Formula; Symmetry; Theory; Formation energy [eV/atom]
Li₂MgO₂; #164; r2SCAN; -2.36